First-principles data

Q: What does PBEsol+D3 give for CsCdBr3 (space group Pm-3m) (on the lattice of CsPbBr3)?
A: The bulk modulus is 11 GPa.